Simulation summary

r2SCAN+rVV10 gives monoclinic (P21/c) ZrO2 with Ce on 6.25% of the cation sites (clamped to the polar phase's (111) plane at +3% biaxial strain, in its own lowest orientation, one quasi-random Zr30Ce2O64 cell) an effective coordination number around Ce of 6.6, a mean bond length of cerium atoms of 2.258 Å, an effective coordination number around Zr of 6.7, a mean bond length of zirconium atoms of 2.148 Å, an effective coordination number around O of 3.4 and a mean bond length of oxygen atoms of 2.151 Å.
r2SCAN+rVV10 predicts that Ce:Hf₀.₅Zr₀.₅O₂ in the antipolar Pbca phase, 6.25 cation% Ce (clamped to the polar phase's (001) plane at -2% biaxial strain, in its own lowest orientation, one quasi-random Hf15Zr15Ce2O64 cell) has an effective coordination number around Ce of 6.8, a mean bond length of cerium atoms of 2.263 Å, an effective coordination number around Hf of 6.8, a mean bond length of hafnium atoms of 2.138 Å, an effective coordination number around Zr of 6.8 and a mean bond length of zirconium atoms of 2.150 Å.